anticotunnite sodium sulphide, neutral vacant Na site (Va_Na) (4-fold site), 24-atom host supercell, S-rich regime by GGA-PBEsol -> defect formation energy 1.14 eV
NbFeS4 [P-6m2, no. 187], neutral H interstitial defect (H_i), 24-site supercell by rVV10 (remark: doubtful) -> net spin moment of the cell 6.12 μB
Ni2CoFe(110) surface [Pmm2, no. 25], film thickness 4.1 Å by GGA-PBE -> surface energy 1.94 J/m²
bismuth disulfide(001) surface [C2/m, no. 12], film thickness 22.0 Å by PBE0@PBE -> electron affinity 3.37 eV
Ta3NbAs4O20 [Pm] by GGA-PBE -> energy of mixing from TaAsO5 and NbAsO5 in the Pnma structure -0.026 meV/atom
NiPdCo [P3m1, no. 156] by PET-OMat-S (machine-learned potential) (remark: without LO-TO splitting) -> top optical phonon 271 cm⁻¹
Ir3V(100) surface [I4/mmm, no. 139], film thickness 5.7 Å by r²SCAN (remark: doubtful: it includes the strain energy of another functional's geometry) -> surface energy 3.37 J/m²
ordered In0.875Ga0.125As [Pm, no. 6], Sn atom occupying an In lattice site (Sn_In) (site 1 of 7), 7.14% Sn-doped by LDA -> calculated gap between filled and empty levels 0.000 eV